First-principles data

NbMo2In9 (Fmmm) by r2SCAN meta-GGA -> mean distance from Nb to its 12 nearest neighbours 3.083 Å
ordered Ta0.5Nb0.5B2 (Pmma), 2/2 superlattice by r2SCAN meta-GGA -> mean distance from Nb to its 12 nearest neighbours 2.439 Å